{"compound": "thermal ALD of Ir on Ir(211) using Ir(EtCp)(COD) and CH3OH", "system": "doses: 10 Pa for 2 s then 100 Pa for 10 s, with 5 s purges, cod: 1,5-cyclooctadiene", "method": "a mean-field microkinetic model on optB88-vdW//rev-vdW-DF2 (worse than guessing on published processes)", "remark": "this model missed its lab check; every site acts as a step edge in the model; the precursor already loosens a ligand as it lands; the model has no sink for the precursor's carbon, so any that stays limits growth; no growth of Ir, with solid C favoured; that may be false, as this functional puts deposition too far uphill", "net Ir growth per cycle (100 °C) [atoms/nm²]": 0.00, "net Ir growth per cycle (200 °C) [atoms/nm²]": 0.00, "net Ir growth per cycle (300 °C) [atoms/nm²]": 0.00, "net Ir growth per cycle (400 °C) [atoms/nm²]": 0.00}